Calculations on ScAlN2 (space group I41/amd) (-3% equibiaxial strain in (110)) with r2SCAN meta-GGA yield an E_strain of 34.55 meV per atom and an average of the two in-plane principal stresses (tension taken as positive) of -19.01 GPa.
With r2SCAN meta-GGA, we obtain for MgAl2TiO6 (space group R3) (-2.4% uniaxial strain along [0001]) an E_strain of 5.457 meV per atom and a tension-positive uniaxial stress of -7.819 GPa.
Calculations on rutile MgF2 (space group P42/mnm) (sheared by +4.5% between the [001] and [110] axes) with DFT-LDA yield an E_strain of 3.611 meV per atom and a stress in shear of 2.461 GPa.
With r2SCAN+SOC, we obtain for CaAu2AgZn2 (space group P-3m1) (-1% equibiaxial strain in (0001)) (remark: doubtful) an E_strain of 2.180 meV per atom.
Calculations on GeSb2Te4 (space group R3m) (-1% equibiaxial strain in (0001)) with rVV10 yield an E_strain of 1.467 meV per atom and an average of the two in-plane principal stresses (tension taken as positive) of -0.711 GPa.
With HSE06 hybrid DFT, we obtain for Sn6Si3Ge (space group R3m) (uniaxially strained by +1% along [11-20]) an E_strain of 1.032 meV per atom and a tension-positive uniaxial stress of 1.113 GPa.
With r2SCAN meta-GGA, we obtain for Mg3ZnO4 (space group R-3m) (-1.5% uniaxial deformation along [0001], cell otherwise fixed) an E_strain of 2.564 meV per atom and a tension-positive uniaxial stress of -5.628 GPa.
With r2SCAN meta-GGA, we obtain for CdZn2SeTe2 (space group P2) (uniaxially strained by +2.4% along [010]) an E_strain of 3.120 meV per atom and a tension-positive uniaxial stress of 1.639 GPa.
Calculations on wurtzite MgSe (+1% equibiaxial strain in (0001)) with r2SCAN meta-GGA yield an E_strain of 1.369 meV per atom and an average of the two in-plane principal stresses (tension taken as positive) of 0.822 GPa.
With r2SCAN+D3(BJ), we obtain for SnGeSe4 (space group C2/m) (-0.75% biaxial strain in the (100) plane) an E_strain of 1.296 meV per atom and an average of the two in-plane principal stresses (tension taken as positive) of -1.134 GPa.
With DFT (PBEsol), we obtain for B3PAsSb (space group P3m1) (+1.6% uniaxial strain along [0001], other dimensions held) an E_strain of 3.621 meV per atom and a tension-positive uniaxial stress of 5.021 GPa.
Calculations on TaN (space group I41md) (+1.6% equibiaxial strain in (001)) with SevenNet-l3i5 (machine-learned potential) yield an E_strain of 12.49 meV per atom and an average of the two in-plane principal stresses (tension taken as positive) of 11.24 GPa.
Calculations on InBiO4 (space group Cmmm) (+1.5% equibiaxial strain in (001)) with DFT (PBEsol) yield an E_strain of 3.886 meV per atom and an average of the two in-plane principal stresses (tension taken as positive) of 3.038 GPa.
Calculations on Ga2AlSb3 (space group I-4m2) (uniaxially strained by +3.6% along [100]) with OFR2 yield an E_strain of 10.27 meV per atom and a tension-positive uniaxial stress of 2.823 GPa.
With DFT (PBEsol), we obtain for KIF2 (space group P63/mmc) (+1.5% equibiaxial strain in (10-10)) an E_strain of 0.693 meV per atom and an average of the two in-plane principal stresses (tension taken as positive) of 0.436 GPa.
With r2SCAN meta-GGA, we obtain for KSnS3 (space group P-1) (-3% biaxial strain in the (001) plane) an E_strain of 4.906 meV per atom and an average of the two in-plane principal stresses (tension taken as positive) of -0.939 GPa.
With r2SCAN meta-GGA, we obtain for Cu2ZnZrSe4 (space group I-42m) (sheared by +3% between the [001] and [100] axes) an E_strain of 1.126 meV per atom and a stress in shear of 0.525 GPa.
With r2SCAN+D3(BJ)-ATM, we obtain for Ga5N3As2 (space group R3m) (+2% equibiaxial strain in (10-10)) an E_strain of 8.729 meV per atom and an average of the two in-plane principal stresses (tension taken as positive) of 4.531 GPa.
Calculations on CaTi2O4-type MgAl2O4 (uniaxially strained by +1.5% along [100]) with r2SCAN meta-GGA yield an E_strain of 2.843 meV per atom and a tension-positive uniaxial stress of 7.026 GPa.
With r2SCAN meta-GGA, we obtain for Pb3O4 (space group Pbam) (uniaxially strained by +4.5% along [010]) an E_strain of 8.594 meV per atom and a tension-positive uniaxial stress of 3.398 GPa.
Calculations on ZrTiSnS6 (space group P3m1) (uniaxially strained by -1% along [11-20]) with r2SCAN+D3(BJ) yield an E_strain of 0.928 meV per atom and a tension-positive uniaxial stress of -1.387 GPa.
With r2SCAN meta-GGA, we obtain for Bi2SiO5 (space group Cmc21) (-3% uniaxial strain along [100]) an E_strain of 3.907 meV per atom and a tension-positive uniaxial stress of -2.913 GPa.
Calculations on SnGe12Si3 (space group P3m1) (-3% equibiaxial strain in (0001)) with PET-MAD-S 1.6 (machine-learned potential) yield an E_strain of 20.35 meV per atom and an average of the two in-plane principal stresses (tension taken as positive) of -4.963 GPa.
With DFT (PBEsol), we obtain for In2SnS (space group I-42d) (uniaxially strained by +1.5% along [110]) an E_strain of 0.990 meV per atom and a tension-positive uniaxial stress of 0.693 GPa.